{"compound": "single-layer SnTe with the SnS-type structure", "system": "at -2% strain along the armchair axis with the other axis held, in a form with no polar shift, on the polar form's lattice", "method": "HSE06 on r2SCAN+rVV10 geometries", "remark": "not checked against measurements; rough at this method's coarser settings", "relative energy E_rel with the polar configuration as reference [meV per 4-atom cell]": 4.82}
{"compound": "single-layer GeS with the SnS-type structure", "system": "at +2% strain along the armchair axis with the other axis held, in a form with the polar displacement turned along the zigzag axis, on the polar form's lattice", "method": "r2SCAN+rVV10", "remark": "not checked against measurements", "relative energy E_rel with the polar configuration as reference [meV per 4-atom cell]": 955.44}
{"compound": "single-layer GeSe with the SnS-type structure", "system": "-1% biaxial strain, nonpolar reference structure in the polar cell", "method": "HSE06 on r2SCAN+rVV10 geometries", "remark": "not checked against measurements", "relative energy E_rel with the polar configuration as reference [meV per 4-atom cell]": 473.45}
{"compound": "one-monolayer-thick SnS nanosheet adopting the SnS structure type", "system": "at +2% strain along the armchair axis with the other axis held, in a form with the polar displacement turned along the zigzag axis, on the polar form's lattice", "method": "LDA", "remark": "not checked against measurements", "relative energy E_rel with the polar configuration as reference [meV per 4-atom cell]": 7.46}
{"compound": "single-layer SnSe with the SnS-type structure", "system": "at +4% strain along the armchair axis with the other axis held, in a form with the polar displacement turned along the zigzag axis, on the polar form's lattice", "method": "LDA", "remark": "not checked against measurements", "relative energy E_rel with the polar configuration as reference [meV per 4-atom cell]": 14.62}